MgMoF₆ (R-3) by r²SCAN+U+rVV10 → volume 12.6 Å³ per atom
SrAl₂GeO₆ (R-3) by r²SCAN → bulk modulus 128 GPa
ordered Sn₀.₁Ge₀.₅Si₀.₄ (P2₁) by HSE → net magnetic moment 0.00 μB per atom
Mg₁₃Se₇S₆ (R-3) by GGA-PBEsol → formation energy -1.35 eV per atom
TiNbRu₂ (Cmmm) by r²SCAN → shear modulus 84 GPa, Young's modulus 225 GPa
AlHfMo₃O₈ (P6₃mc), (10-10) face by r²SCAN+U → surface energy 1.73 J/m²
KInS2 (R-3m) by r²SCAN+rVV10 → density 3.83 g/cm³, energy above competing phases 10 meV/atom, cohesive energy 3.58 eV/atom
Tb₄Ga₂O₉ (P2₁/c) by r²SCAN → shear modulus 65 GPa, Young's modulus 167 GPa
GeNbTe₃ (P3m1) by r²SCAN+D4 → shear modulus 20 GPa, Young's modulus 49 GPa
W₁₅O₄₂(PO₄)₂ (R-3) by r²SCAN (remark: without LO-TO splitting) → highest zone-center phonon frequency 1347 cm⁻¹
ordered W₀.₁₂₅Mo₀.₈₇₅O₃ (P1) by r²SCAN+U, an upper bound → depth of the polar well 90.8 meV per atom, barrier to reversing the polarisation 90.8 meV per atom
CaAgI₃ (C2/m) by r²SCAN → shear modulus 5 GPa, Young's modulus 14 GPa
hexagonal Laves phase MoBe₂ by anisotropic Eliashberg theory in PBEsol → superconducting temperature by anisotropic Eliashberg theory 0.3 K
Ge₃Te₂Se (Pnma) by r²SCAN+rVV10 → volume 26.9 Å³ per atom
YGaH₂ (Cmcm), (111) face by r²SCAN+rVV10 → work function 3.91 eV
Be₃SeS₂ (Cmc2₁), temperature: 300 by r²SCAN → lattice thermal conductivity in its best direction at 300 K by the Boltzmann equation in r2SCAN 53.31 W/(m K), mean lattice thermal conductivity with one isotope of each element at 300 K by the Boltzmann equation in r2SCAN 54.51 W/(m K), share of the heat-carrying phonons' scattering that is by four-phonon collisions at 300 K by the Boltzmann equation in r2SCAN 3.1 %, free path beyond which half of the heat is carried at 300 K by the Boltzmann equation in r2SCAN 322.0 nm, lattice thermal conductivity along a at 300 K by the Boltzmann equation in r2SCAN 44.11 W/(m K), lattice thermal conductivity along b at 300 K by the Boltzmann equation in r2SCAN 46.29 W/(m K)
Pd₂H₃ (Fdd2) by r²SCAN → net magnetic moment 0.00 μB per atom
SnBi2Sb2 (R-3m) by r²SCAN+rVV10 → net magnetic moment 0.00 μB per atom
K₂NaTe₂I (P6₃/mmc) by HSE → computed least direct gap 1.76 eV
MgFe₃Al₂Si₂N₈ (P-4), double counting: fixed, bands: r2scan, kelvin: 600 by r²SCAN+DMFT at 600 K with a fixed double counting, paramagnetic, with an assumed rate for phonons → resistivity at 600 K by DMFT 1200 μΩ cm, paramagnet's Seebeck coefficient at 600 K by DMFT 17 μV/K
ZnMnS2 (I-42d) by HSE → largest atomic moment 4.30 μB, magnetisation 0.00 T, lead of parallel spins over the best other order -68 meV per magnetic atom
BaRu₂O₄ (Pmmn) by r²SCAN → shear modulus 57 GPa, Young's modulus 147 GPa
MgAl₇O (P4/nmm) by r²SCAN → shear modulus 40 GPa, Young's modulus 98 GPa
BiSc₄Si₂O₄ (I4/mmm), (105) face by r²SCAN → surface energy 0.89 J/m²